Calculated properties

1. orthorhombic Pd$_2$Tl in Pnma, No. 62: r2SCAN Pd–Tl nearest-neighbor distance 2.76 Å
2. cubic LiLaNiSn in F-43m, No. 216: r2SCAN Li–La nearest-neighbor distance 2.94 Å, Ni–Sn nearest-neighbor distance 2.94 Å
3. hexagonal C$_4$H$_{12}$Cl$_4$FeP in P6$_3$mc, No. 186: r2SCAN+rVV10 C–H nearest-neighbor distance 1.09 Å, C–P nearest-neighbor distance 1.79 Å, Fe–Cl nearest-neighbor distance 2.20 Å
4. tetragonal HfPd$_9$Ag$_2$ in P4/mmm, No. 123: r2SCAN Hf–Pd nearest-neighbor distance 2.78 Å, shortest Pd–Pd distance 2.78 Å, Pd–Ag nearest-neighbor distance 2.79 Å
5. orthorhombic Cs$_2$Pd$_3$Te$_4$ in Fmmm, No. 69: r2SCAN+rVV10 Pd–Te nearest-neighbor distance 2.63 Å, Cs–Te nearest-neighbor distance 3.95 Å
6. monoclinic Sr$_2$In$_2$Sn in C2/m, No. 12: r2SCAN shortest In–In distance 2.80 Å, In–Sn nearest-neighbor distance 2.86 Å, Sr–Sn nearest-neighbor distance 3.41 Å, Sr–In nearest-neighbor distance 3.45 Å
7. tetragonal CuMg$_{30}$NiO$_{32}$ in P4/mmm, No. 123: r2SCAN+U Ni–O nearest-neighbor distance 2.02 Å, Cu–O nearest-neighbor distance 2.07 Å, Mg–O nearest-neighbor distance 2.07 Å
8. cubic Nb$_3$CoAl$_2$C in Fd-3m, No. 227: r2SCAN Nb–C nearest-neighbor distance 2.18 Å, Co–Al nearest-neighbor distance 2.50 Å
9. tetragonal Sr$_3$PbCl$_8$ in I4/mmm, No. 139: r2SCAN+rVV10 Pb–Cl nearest-neighbor distance 3.01 Å, Sr–Cl nearest-neighbor distance 3.01 Å
10. tetragonal La$_2$AuZn$_3$Al$_4$ in P-4m2, No. 115: r2SCAN Zn–Al nearest-neighbor distance 2.53 Å, Au–Al nearest-neighbor distance 2.57 Å, La–Zn nearest-neighbor distance 3.30 Å
11. tetragonal Co$_2$NiPd in P4/nmm, No. 129: r2SCAN shortest Co–Co distance 2.43 Å, Co–Ni nearest-neighbor distance 2.48 Å, shortest Pd–Pd distance 2.57 Å
12. Na2TlPaTe4 in P2/m: r2SCAN+rVV10 Pa–Te nearest-neighbor distance 2.93 Å, Na–Te nearest-neighbor distance 3.14 Å, Tl–Te nearest-neighbor distance 3.29 Å
13. orthorhombic LiAgCu$_2$O$_2$ in Ibam, No. 72: r2SCAN Cu–O nearest-neighbor distance 1.85 Å, Li–O nearest-neighbor distance 2.00 Å, Ag–O nearest-neighbor distance 2.22 Å
14. tetragonal ZnGa$_5$Sn in P4/mmm, No. 123: r2SCAN shortest Ga–Ga distance 2.84 Å, Zn–Ga nearest-neighbor distance 2.84 Å, Ga–Sn nearest-neighbor distance 2.95 Å
15. SrPdInGa in R3m: r2SCAN Pd–Ga nearest-neighbor distance 2.59 Å, Pd–In nearest-neighbor distance 2.80 Å, Sr–Ga nearest-neighbor distance 3.32 Å
16. MgZr4Co5 in P4/mmm: r2SCAN Zr–Co nearest-neighbor distance 2.68 Å, Mg–Co nearest-neighbor distance 2.77 Å
17. K4IrH6 in Im-3m: r2SCAN Ir–H nearest-neighbor distance 1.69 Å, K–H nearest-neighbor distance 2.80 Å
18. K3MnCr2S6 in C2/m: r2SCAN Mn–S nearest-neighbor distance 2.40 Å, Cr–S nearest-neighbor distance 2.44 Å, K–S nearest-neighbor distance 3.08 Å
19. orthorhombic Sr$_2$Pd$_2$Si in Fdd2, No. 43: r2SCAN Pd–Si nearest-neighbor distance 2.48 Å, Sr–Pd nearest-neighbor distance 3.12 Å
20. TbGa in Cmcm: r2SCAN shortest Ga–Ga distance 2.60 Å, Tb–Ga nearest-neighbor distance 3.06 Å
21. monoclinic Ba$_2$Au$_2$Zn$_3$ in C2/m, No. 12: r2SCAN Au–Zn nearest-neighbor distance 2.68 Å, Ba–Au nearest-neighbor distance 3.35 Å
22. rhombohedral Mg$_2$RhGe in R3m, No. 160: r2SCAN Rh–Ge nearest-neighbor distance 2.48 Å, Mg–Rh nearest-neighbor distance 2.75 Å
23. Sc5Co4Sn in P4/mmm: r2SCAN Sc–Co nearest-neighbor distance 2.69 Å, Sc–Sn nearest-neighbor distance 3.09 Å
24. Na2CrH5 in Pnma: r2SCAN Cr–H nearest-neighbor distance 1.68 Å, Na–H nearest-neighbor distance 2.28 Å
25. monoclinic Y$_2$Sc$_3$S$_7$ in C2/m, No. 12: r2SCAN Sc–S nearest-neighbor distance 2.54 Å, Y–S nearest-neighbor distance 2.73 Å
26. monoclinic TlBaFe$_2$Cl$_8$ in C2/m, No. 12: r2SCAN+U+rVV10 Fe–Cl nearest-neighbor distance 2.22 Å, Ba–Cl nearest-neighbor distance 3.11 Å, Tl–Cl nearest-neighbor distance 3.21 Å
27. C11H9F3RuS in P-1: r2SCAN+rVV10 C–H nearest-neighbor distance 1.08 Å, C–F nearest-neighbor distance 1.34 Å, shortest C–C distance 1.42 Å, C–S nearest-neighbor distance 1.75 Å, Ru–C nearest-neighbor distance 2.15 Å
28. trigonal Hg$_3$GeSe$_2$F$_6$ in P-3m1, No. 164: r2SCAN+rVV10 Ge–F nearest-neighbor distance 1.80 Å, Hg–Se nearest-neighbor distance 2.48 Å
29. LaFeGe3 in I4mm: r2SCAN Fe–Ge nearest-neighbor distance 2.31 Å, La–Ge nearest-neighbor distance 3.18 Å
30. trigonal KNbMoO$_6$ in P3, No. 143: r2SCAN Mo–O nearest-neighbor distance 1.81 Å, Nb–O nearest-neighbor distance 1.87 Å, K–O nearest-neighbor distance 2.74 Å
31. MgFeF6 in P-1: r2SCAN+U Fe–F nearest-neighbor distance 1.80 Å, Mg–F nearest-neighbor distance 1.92 Å
32. hexagonal CaCo$_3$Si$_2$ in P6/mmm, No. 191: r2SCAN Co–Si nearest-neighbor distance 2.30 Å, Ca–Si nearest-neighbor distance 2.99 Å